DFT results

Crystal; Symmetry; Theory; Harmonic mean of the directional hole effective masses [mₑ]
ordered Sn0.4Ge0.6Se0.2Te0.8; R3m; r²SCAN; 0.367